DFT results

DFT-PBEsol predicts that the (100) surface plane of CuAl5 (Cmmm, orthorhombic) (7.9 Å film) has a near-Fermi-level density of states (DOS, window half-width ≈ 0.2 eV) of 0.407 states/eV per atom.
DFT (LDA) predicts that the (11-20) surface plane of Co2Pd (P-3m1, trigonal) (5.3 Å film) has a near-Fermi-level density of states (DOS, window half-width ≈ 0.2 eV) of 1.135 states/eV per atom, a spin polarization near E_F of -77.21 % and a maximum spin magnetic moment on a single atom of 1.916 μB.
DFT-PBEsol predicts that Cu2As (P4/nmm, tetragonal) has a near-Fermi-level density of states (DOS, window half-width ≈ 0.2 eV) of 0.324 states/eV per atom.
DFT (LDA) gives TiTa3NbC5 (Imm2, orthorhombic) a near-Fermi-level density of states (DOS, window half-width ≈ 0.2 eV) of 0.313 states/eV per atom.
DFT-PBEsol predicts that the (11-20) surface plane of Pb3C2Ge (P3m1, trigonal) (3.9 Å film) has a near-Fermi-level density of states (DOS, window half-width ≈ 0.2 eV) of 0.330 states/eV per atom.
r²SCAN+SOC predicts that the (010) surface of Ti3WCN (Imm2) (4.3 Å film) has a near-Fermi-level density of states (DOS, window half-width ≈ 0.2 eV) of 0.709 states/eV per atom.
DFT-PBEsol gives a (110) slab of RuNiAl2 (about 10 Å thick) a near-Fermi-level density of states (DOS, window half-width ≈ 0.2 eV) of 0.526 states/eV per atom.
DFT-r2SCAN gives Nb2CN (Imm2, orthorhombic) a near-Fermi-level density of states (DOS, window half-width ≈ 0.2 eV) of 0.504 states/eV per atom and a mean Fermi speed of 3.520 10⁵ m/s.
optB86b-vdW predicts that SiC (Ama2, orthorhombic) has a near-Fermi-level density of states (DOS, window half-width ≈ 0.2 eV) of 0.191 states/eV per atom.
DFT-r2SCAN gives a nanosheet of 2H-TaS2 (P6_3/mmc, hexagonal) (3 layers) a near-Fermi-level density of states (DOS, window half-width ≈ 0.2 eV) of 0.728 states/eV per atom.
DFT-PBEsol predicts that the (100) surface of FeVSi2 (P21) (4.6 Å film) (remark: doubtful) has a near-Fermi-level density of states (DOS, window half-width ≈ 0.2 eV) of 0.798 states/eV per atom.
DFT-PBEsol predicts that the (100) surface plane of AgCu2Sn (Pmmn, orthorhombic) (4.4 Å film) (remark: doubtful) has a near-Fermi-level density of states (DOS, window half-width ≈ 0.2 eV) of 0.449 states/eV per atom.
DFT (LDA) gives NiAs-type NiBi (P6_3/mmc, hexagonal) a near-Fermi-level density of states (DOS, window half-width ≈ 0.2 eV) of 0.643 states/eV per atom and a mean Fermi speed of 6.165 10⁵ m/s.
DFT-r2SCAN predicts that the (110) surface plane of Nb3Mo4 (C2/m, monoclinic) (9.2 Å film) has a near-Fermi-level density of states (DOS, window half-width ≈ 0.2 eV) of 0.941 states/eV per atom.
DFT-PBEsol gives the (001) surface plane of rock salt ZrN (6.8 Å film) a near-Fermi-level density of states (DOS, window half-width ≈ 0.2 eV) of 0.307 states/eV per atom.
DFT-PBEsol predicts that a (100) slab of Pt2GeSi (about 7 Å thick (on the ordered crystal's own axes), with Ti for the outermost Ge) has a near-Fermi-level density of states (DOS, window half-width ≈ 0.2 eV) of 0.417 states/eV per atom.
DFT-PBE predicts that the (11-20) surface plane of WAlN2 (P3m1, trigonal) (7.5 Å film) has a near-Fermi-level density of states (DOS, window half-width ≈ 0.2 eV) of 0.175 states/eV per atom.
PW91 gives YZrPt2 (Amm2) a near-Fermi-level density of states (DOS, window half-width ≈ 0.2 eV) of 0.678 states/eV per atom and a mean Fermi speed of 3.996 10⁵ m/s.
DFT-PBE predicts that RhCuAl2 (P4/mmm, tetragonal) has a near-Fermi-level density of states (DOS, window half-width ≈ 0.2 eV) of 0.297 states/eV per atom and a mean Fermi speed of 7.125 10⁵ m/s.
DFT-r2SCAN gives delta′-NbN (P63/mmc) a near-Fermi-level density of states (DOS, window half-width ≈ 0.2 eV) of 0.180 states/eV per atom and a mean Fermi speed of 4.548 10⁵ m/s.
DFT-PBE predicts that the (010) surface of CoAuSi2 (Pmn21) (11.0 Å film) has a near-Fermi-level density of states (DOS, window half-width ≈ 0.2 eV) of 0.354 states/eV per atom.
RPBE gives the (110) surface plane of Mn2CdSi (P4/mmm, tetragonal) (5.8 Å film) a near-Fermi-level density of states (DOS, window half-width ≈ 0.2 eV) of 0.832 states/eV per atom, a spin polarization near E_F of -30.29 % and a maximum spin magnetic moment on a single atom of 3.072 μB.
optB88-vdW predicts that the (110) surface of B2 FeRh (Pm-3m) (17.0 Å film) has a near-Fermi-level density of states (DOS, window half-width ≈ 0.2 eV) of 0.960 states/eV per atom, a spin polarization near E_F of -72.49 % and a maximum spin magnetic moment on a single atom of 3.235 μB.
DFT-PBEsol gives the (100) surface plane of CoNiB2 (Pmn2_1, orthorhombic) (5.9 Å film) a near-Fermi-level density of states (DOS, window half-width ≈ 0.2 eV) of 0.609 states/eV per atom.
DFT-r2SCAN gives the (010) surface of WMo2AlN4 (Cm) (4.6 Å film) a near-Fermi-level density of states (DOS, window half-width ≈ 0.2 eV) of 0.231 states/eV per atom.
DFT-PBE predicts that RuIrCo (Imm2) has a near-Fermi-level density of states (DOS, window half-width ≈ 0.2 eV) of 1.146 states/eV per atom, a mean Fermi speed of 3.772 10⁵ m/s, a spin polarization near E_F of -19.74 % and a maximum spin magnetic moment on a single atom of 0.926 μB.
DFT-PBEsol predicts that the (010) surface of TiGe2 (Immm) (8.8 Å film) (remark: doubtful) has a near-Fermi-level density of states (DOS, window half-width ≈ 0.2 eV) of 0.464 states/eV per atom.
DFT (LDA) predicts that the (010) surface of FeB4 (Pnnm) (10.5 Å film) has a near-Fermi-level density of states (DOS, window half-width ≈ 0.2 eV) of 0.312 states/eV per atom.
DFT (LDA) predicts that the (110) surface of Ti2Ag (I4/mmm) (16.1 Å film) has a near-Fermi-level density of states (DOS, window half-width ≈ 0.2 eV) of 1.201 states/eV per atom.
DFT-PBE gives the (11-20) surface plane of In2Bi (P6_3/mmc, hexagonal) (8.3 Å film) (remark: doubtful) a near-Fermi-level density of states (DOS, window half-width ≈ 0.2 eV) of 0.352 states/eV per atom.
DFT-PBE gives a (101) slab of NiFe (about 10 Å thick, with Pt for the outermost Fe) a near-Fermi-level density of states (DOS, window half-width ≈ 0.2 eV) of 0.826 states/eV per atom, a spin polarization near E_F of -46.22 % and a maximum spin magnetic moment on a single atom of 2.733 μB.
WC gives rutile-type WO2 a near-Fermi-level density of states (DOS, window half-width ≈ 0.2 eV) of 0.265 states/eV per atom.